At the r2SCAN+SOC level, Y5RuIr4 (P4/mmm) shows a calculated band gap of 0.00 eV.
According to optB88-vdW, HfRhPtZn (I-4m2) has a density of states within about 0.4 eV of the Fermi level of 0.297 states/eV per atom.
At the BLYP level, the (0 0 1) AsNbNi surface (#62) (t_film = 14.4 Å) (remark: doubtful: it includes the strain energy of another functional's geometry) shows a surface energy of 1.04 J/m2.
According to LDA, the neutral In vacancy (V_In) (next to 3 N and 1 P) in Al2In4N3P3 (#8) (36-atom host supercell) has a density of states within about 0.4 eV of the Fermi level of 0.258 states/eV per atom.
According to GAM, CrGaNi14 (#123) has a density of states within about 0.4 eV of the Fermi level of 1.394 states/eV per atom, a spin polarisation near the Fermi level of -46.56 % and a largest spin moment on one atom of 2.608 μB.
At the r²SCAN level, CSc5Se4 (#87) shows a density of states within about 0.4 eV of the Fermi level of 0.466 states/eV per atom.
According to GGA-PBEsol, a (001) film of MoSi2 (about 8 Å thick) has a lattice constant a of 3.190 Å, a mean distance to the nearest neighbour of 2.522 Å and a height between the outermost atoms of 6.268 Å.
According to r2SCAN+SOC, neutral C at an interstitial site (C_i) in Ga3PtSn2Y3 (#157) (27-atom supercell, referenced to the pure elements) (remark: doubtful: it includes the strain energy of another functional's geometry) has a defect formation energy of 1.45 eV.
According to DD-r2SCANH, a Hg-on-Ga substitution (Hg_Ga) (site 1 of 3) in monoclinic GaTe (x_Hg = 16.7%) (remark: doubtful: the moment doesn't fit the electron count, so bands are partly filled on this k-mesh) has a calculated widest gap near the Fermi level of 1.133 eV, a calculated gap between filled and empty levels of 0.000 eV, a net spin moment of the cell of 0.556 μB and a largest spin moment on one atom of 0.209 μB. When undoped GaTe (monoclinic, C2/m) is measured, the band gap is 1.7 eV.
At the GGA-PBEsol level, Ag2AsSbSe2 (#31) shows an energy of mixing from AgSbSe and AgAsSe in the Pnma structure of -3.789 meV/atom.
At the GGA-PBEsol level, MgGa2Al2 (I4/mmm) shows a calculated band gap of 0.00 eV.
According to r2SCAN+D3(BJ), Hf3S2SeTe3 (#157) has a volume of 27.1 Å³/atom.
At the r²SCAN level, neutral O at an interstitial site (O_i) in ordered InP0.625Sb0.375 (#6) (32-atom supercell, referenced to the pure elements) shows a defect formation energy of -1.81 eV.
According to GGA-PBEsol, an As-on-S substitution (As_S) (next to 2 Au) in AuLaS2 (#7) (substituted fraction x = 1/16) (remark: doubtful: the result may have an error that comes from the set-up or the analysis) has a largest spin moment on one atom of 0.182 μB.
According to HSE, a Hf-on-Ta substitution (Hf_Ta) in O7TaY3 (#63) (substituted fraction x = 1/4) has a calculated gap between filled and empty levels of 0.000 eV and a largest spin moment on one atom of 0.236 μB.
According to r²SCAN, a Ge-on-Ni substitution (Ge_Ni) (6-fold site) in GdNi7O12 (#204) (substituted fraction x = 1/14) has a density of states within about 0.4 eV of the Fermi level of 0.346 states/eV per atom, a spin polarisation near the Fermi level of -13.65 %, a net spin moment of the cell of 26.94 μB and a largest spin moment on one atom of 6.753 μB.
According to r2SCAN+SOC, the (0 0 1) Ag2In surface (#63) (t_film = 12.0 Å) has a calculated band gap of 0.00 eV.
According to GGA-PBEsol, the (1 1 0) SeTe2Y3 surface (#139) (t_film = 11.8 Å) has a work function of 3.12 eV.
At the GGA-PBEsol level, the (1 0 0) ordered Zr0.75Ti0.25N surface (#139) (t_film = 11.2 Å) shows a work function of 2.46 eV.
According to HSE, Ga2LaRh3 (#191) has a density of states within about 0.4 eV of the Fermi level of 0.393 states/eV per atom.
According to r2SCAN+D3(BJ), the (1 0 0) AsHgSbSr2 surface (#36) (t_film = 6.9 Å) has an electron affinity of 2.80 eV.
According to GGA-PBEsol, the (11-20) surface of UPt (R-3m) (8.5 Å film) has a work function of 3.67 eV.
According to HSE, the neutral Ga vacancy (V_Ga) (site 1 of 2) in AlGa3P2Sb2 (#38) (32-atom supercell, referenced to the pure elements) (remark: doubtful: it includes the strain energy of another functional's geometry) has a defect formation energy of 2.97 eV.
According to PET-OMat-S (machine-learned potential), AgCoNbRu (#47) has an energy of formation of 0.14 eV/atom.
According to HSE, the (1 1 1) Ca2Rh surface (#225) (t_film = 3.9 Å) (remark: doubtful: it includes the strain energy of another functional's geometry) has a surface energy of 0.54 J/m2.
At the LDA level, Pb4SnTe5 (#139) (remark: doubtful: it includes the strain energy of another functional's geometry) shows an energy of formation of -0.34 eV/atom.
At the PET-MAD-S 1.6 (machine-learned potential) level, Ir2Rh (#141) shows a volume of 14.1 Å³/atom.
According to GGA-PBEsol, the neutral F vacancy (V_F) in F6PdSr (#148) (32-atom host supercell) has a net spin moment of the cell of 1 μB and a largest spin moment on one atom of 0.555 μB.
At the GGA-PBEsol level, an Au-on-Rh substitution (Au_Rh) in NbRhSi (#62) (substituted fraction x = 1/8) shows a density of states within about 0.4 eV of the Fermi level of 0.444 states/eV per atom.
At the PET-OMat-S (machine-learned potential) level, a Li-on-Cu substitution (Li_Cu) (site 2 of 3) in CoCu4Ni3 (#99) (substituted fraction x = 1/16) shows a substitution energy of -0.21 eV.
At the MS1 level, the (11-20) surface of In2GaNSb2 (P3m1) (10.3 Å film) (remark: doubtful: it includes the strain energy of another functional's geometry) shows a surface energy of 0.15 J/m2.
At the MACE-MPA-0 (machine-learned potential) level, BaBiLaMgO5 (#44) shows a highest zone-centre vibration of the computed cell of 659.7 cm⁻¹.